DFT results

HfO2 (Pca21), Si on Hf's site next to interstitial O, charge +1, spin 1/2, about C1 symmetry, nucleus: Hf with 8 O at 2.03 to 2.87 Å, 2.87 Å from the atom with the most spin; r²SCAN on HSE06 geometries (remark: the electron may be partly the host's own); spin density integrated over the atom's Voronoi cell: -0.001 electrons
4H-SiC (P63mc), Rh on Si's site, 4H polytype, charge 0, spin 1/2, on the hexagonal site of Si, about Cs symmetry, nucleus: C with 4 Si at 1.88 to 1.89 Å, 4.77 Å from the atom with the most spin, mean of 2 alike; r²SCAN on HSE06 geometries; spin density integrated over the atom's Voronoi cell: 0.015 electrons